{"formula": "TaNb3Fe4Ru4Al4", "sg": "P-43m, no. 215", "case": "temperature: 300", "xc": "a constant relaxation time in r2SCAN with spin-orbit coupling", "S (undoped, T = 300 K) [μV/K]": -98}